1. Ba2TaAs3 [Pnma], temperature: 300, carriers: electrons, doping: 19: AMSET in r2SCAN with spin-orbit coupling AMSET electron drift mobility at T = 300 K 36 cm² V⁻¹ s⁻¹, Seebeck coefficient calculated with AMSET at 300 K and an electron concentration of 10¹⁹ cm⁻³ -317 μV K⁻¹, peak n-type thermoelectric power factor S²σ at 300 K from AMSET 22.4 μW/(cm K²)
2. TlLaW2O8 [I-4]: r²SCAN cell volume per atom 15.5 A^3/atom
3. TiVRe10N6 [R3m]: r²SCAN theoretical density 16.79 g/cc, energy above the convex hull of competing phases 44 meV/atom, cohesive energy 6.71 eV per atom, total DOS at the Fermi energy 0.34 per eV per atom
4. mercury indium selenide [Fd-3m]: r2SCANh formation energy -0.61 eV per atom